Crystal & Space group & Method & Result \\
\hline
MgCa$_2$AsP & Cmc2$_1$ & DFT-r2SCAN & mean Bader charge (Ca) 1.43 e; mean Bader charge (Mg) 1.57 e; mean Bader charge (As) -2.21 e; mean Bader charge (P) -2.22 e \\
RbPuGe2Cl8 & P-1 & r²SCAN+rVV10 & distance to the next valence band of its spin 0.19 eV; distance to the valence top of the other spin 1.35 eV \\